Q: What does GGA-PBE give for the tantalum zinc silicide Ta2ZnSi (Pmmm, #47) (at the lattice parameters of Ta2ZnGe)?
A: The average nearest-neighbor distance is 2.819 Å and the mean distance between the silicon site and the 12 closest atoms is 2.846 Å.

Q: What does GGA-PBEsol give for an atomically thin sheet of BrIn2P (+2.4% in-plane biaxial strain)?
A: The average nearest-neighbor distance is 2.660 Å, the separation of the outermost nuclei along the surface normal is 9.274 Å, the shortest center-to-vertex distance in the P coordination polyhedron is 2.566 Å and the distance from phosphorus to the furthest atom in its first coordination sphere is 2.880 Å.

Q: What does vdW-DF-C09 give for Nb6PtAl (P-4m2)?
A: The density of states within about 0.4 eV of the Fermi energy is 0.998 states/eV per atom.

Q: What does GGA-PBEsol give for HLiS (Ama2, #40) (sheared by +2.25% between the [001] and [010] axes)?
A: The energy difference ΔE with respect to the unstrained lattice is 0.536 meV per atom and the shear stress τ is 0.501 GPa.

Q: What does GGA-PBEsol give for NbW2Mo intermetallic (C2/m, #12) (C2/m-type order, 67% pairs of dissimilar atoms)?
A: The formation energy is -0.07 eV per atom.

Task: estimate the HSEsol result for a sheet of SnGeBi4Te8 (+1% uniaxial strain in its plane, at right angles to a shortest lattice vector) (remark: doubtful: the k-points may have missed a band edge, or a crossing of bands).
Answer: ionization potential (IP) 5.41 eV

Q: What does r²SCAN give for ordered Cd0.375Hg0.375Zn0.25Se (Cmm2, #35) (+1.6% (001) biaxial strain) (remark: without LO-TO splitting)?
A: The highest optical phonon frequency at Γ is 203 cm^-1.

Task: estimate the PBE+D3(BJ) result for GeN2Zn (R3m, #160).
Answer: arithmetic mean of the Voigt and Reuss shear moduli 75.79 GPa, aggregate Young's modulus Y (VRH) 194.7 GPa, elastic modulus C11 267.6 GPa, elastic modulus C12 107.2 GPa, elastic modulus C13 75.03 GPa and elastic modulus C33 304.3 GPa

Q: What does GGA-PBEsol give for the lanthanum scandium bismuth oxide LaSc2BiO6 (R32, #155)?
A: The volume per atom is 13.0 Å³ per atom.

Task: estimate the r²SCAN result for IrPtAl2 intermetallic (P4/mmm, #123).
Answer: density of states within about 0.2 eV of the Fermi energy 0.377 states/eV per atom and mean Fermi speed 5.623 10⁵ m/s

Task: estimate the GGA-PBE result for MgAg2Au (Fm-3m).
Answer: volume per atom 18.0 Å³ per atom

Task: estimate the PET-MAD-S 1.6 (machine-learned potential) result for AlInNSb (R3m, #160).
Answer: volume per atom 21.6 Å³ per atom